First-principles data

Within r2SCAN+rVV10, one triplet O2 molecule in amorphous phase of GeO2 (deepest energy well in a single cell, centered 3.07 Å from the closest atom of the undisturbed matrix, with a closest O–O contact of 2.93 Å) (remark: not checked against measurements; a learned potential made the glass; the search can miss sites where the gas takes an electron or reacts) is found to have a solution energy (from the free gas, negative if bound) of -0.28 eV and a zero-point correction to the solution energy of 0.02 eV.
A silver-on-silicon substitution in 4H-silicon carbide [P63mc] (4H, Si(h) site, charge state -1, 2 unpaired electrons) was studied in r2SCAN (remark: rough, as its electronic state depends on the k-points; the force constants are rough; sensitive to a small gap between the defect's levels), where its stretching force constant between Ag and C (the nearest C) equals 7.9 eV/Å², its stretching force constant between Ag and C (the 2nd to 3rd nearest C) equals 6.4 eV/Å² and its stretching force constant between Ag and C (the 4th nearest C) equals 5.6 eV/Å².